Cr2CoSe4(110) surface (space group C2/m), 10.2 Å thick | r²SCAN | E_vac − E_F 5.2 eV
PdTa8, thin (100)-oriented layer, approx. thickness 10 Å, V instead of the outermost Ta | PBEsol | E_vac − E_F 3.7 eV
Mg2B(100) surface (space group C2/m), 10.8 Å thick | rMS-RPBEl | E_vac − E_F 3.4 eV
AgAu2Nb(11-20) surface (space group R3m), 8.7 Å thick | HSE06 | E_vac − E_F 4.4 eV
InNbS2(11-20) surface (space group P-6m2), 4.9 Å thick | PBEsol | E_vac − E_F 4.2 eV
HfTiCu3 (space group P4/nmm), (100) surface, 9.5 Å film | HSE06 | E_vac − E_F 3.8 eV
CaCl2-type platinic oxide(100) surface, 6.7 Å thick | PBEsol | E_vac − E_F 6.7 eV
IrTi3O(110) surface (space group Cmcm), 5.7 Å thick | r2SCAN+rVV10 (remark: doubtful: the cells may differ in a second way, such as a distortion that only some of them made, so their differences needn't come from the stated change) | E_vac − E_F 3.0 eV
SrCaAu2Zn2 (space group P-3m1), (11-20) surface, 4.5 Å film | HSE06 | E_vac − E_F 3.0 eV
Cr2Ti, thin (10-10)-oriented layer, approx. thickness 8 Å, Mn instead of the outermost Cr | r²SCAN (remark: doubtful) | E_vac − E_F 4.1 eV
GaCuY2(110) surface (space group P4/mmm), 7.3 Å thick | PBEsol | E_vac − E_F 3.5 eV
Sc4AsS3 (space group I4/mmm), (100) surface, 7.8 Å film | PBEsol | E_vac − E_F 3.1 eV